Simulation summary

- tetragonal TiSrO3, substitutional Ir impurity at the Ti site (Ir_Ti), charge +2, spin 3/2, about C1 symmetry, nucleus: Sr with 12 O at 2.66 to 2.83 Å, 3.37 Å from the atom with the most spin: DD-PBE0 on HSE06 geometries (remark: some of the distortion may be the host's own) quadrupole coupling eQVzz/h of ⁸⁷Sr 13.7 MHz, net spin on the atom (in its Voronoi cell) 0.003 electrons